Simulation summary

low-density a-InGaZnO$_4$ (ρ = 5.24 g/cm³), O atom (bonded to 1 In, 1 Ga and 1 Zn; 2.83 Å from the defect) at interstitial H (charge -1; as a hydroxyl; nearest metals Zn at 2.6 Å, In at 2.7 Å, In at 2.7 Å, Ga at 3.0 Å and Ga at 3.3 Å) / HSE06 on r2SCAN geometries (remark: such values missed their lab check; a learned potential made the glass; metals trap two of the electrons, and in HSE06 such forms are almost never as stable as charge +1; includes a lasting rearrangement of the glass) / ¹⁷O NMR quadrupolar coupling parameter C_Q 5.98 MHz
gaseous Al(SH), name: (sulfanyl)aluminium / binary-encounter-Bethe (BEB) theory on Hartree-Fock orbitals with an ωB97M-V threshold (remark: not checked against measurements) / rate coefficient for ionization by electron impact (Maxwell–Boltzmann distribution, k_BT_e = 2 eV) 6.7e-16 m³/s / rate coefficient for ionization by electron impact (Maxwell–Boltzmann distribution, k_BT_e = 3 eV) 4.1e-15 m³/s / rate coefficient for ionization by electron impact (Maxwell–Boltzmann distribution, k_BT_e = 5 eV) 2e-14 m³/s / rate coefficient for ionization by electron impact (Maxwell–Boltzmann distribution, k_BT_e = 10 eV) 7.9e-14 m³/s
single Au adatom on a 1-ML pseudomorphic Au film on Ru(0001) / r2SCAN+rVV10 (remark: the added element's arrangement is assumed) / nearest-neighbor Au distance at the saddle point of the minimum-barrier hop 2.68 Å / height above the topmost atom of the clean surface at the saddle point of the lowest-barrier hop 2.21 Å / q$_{Bader}$ at the saddle point of the easiest hop -0.09 e / adatom local spin magnetic moment, magnitude, by Hirshfeld analysis at the saddle of the minimum-barrier hop 0.00 μB
monoclinic HfO$_2$ (space group P2$_1$/c), Ta at an interstitial site, charge +2, spin 1/2, about C1 symmetry, nucleus: O with 3 Hf at 2.11 to 2.32 Å and 1 Ta at 2.19 Å, 2.19 Å from the atom with the most spin / PBEsol on HSE06 geometries / ¹⁷O A$_{iso}$ -2.29 MHz / electron–nuclear dipolar coupling constant T for ¹⁷O (A∥ = A$_{iso}$ + 2T) -2.98 MHz / Voronoi atomic spin population ρ 0.036 electrons